First-principles data

amine-functionalized monoclinic HfO2(001) bearing 3.8 bridging NH2 and 3.8 bridging OH groups per square nanometer, Hf atom (bonded to 4 N, and to O and N of the surface) of intact adsorbed Hf(NMe2)4, coverage 0.95 per nm² by HSE06 ΔSCF on r2SCAN+rVV10 geometries (remark: its lab check passed, but had no case like this; the surface is metastable, as it has a lower form; its calibration, in a metal, may not carry over; at best metastable, as a reacted form is lower; less sure for a transition metal in a compound) => Hf 4f7/2 core-level binding energy (CLBE, from the surface's pre-adsorption vacuum level, aligned to one measured peak) 19.90 eV